{"formula": "CH₃NCH₂ adsorbed on the N-terminated (10-11) surface of ε-TaN", "xc": "rev-vdW-DF2", "shortest bond from adsorbate C to surface Ta [Å]": 2.26, "shortest bond from adsorbate N to surface Ta [Å]": 2.14, "longest C-H bond length within the adsorbate [Å]": 1.11, "longest C-N bond length within the adsorbate [Å]": 1.47}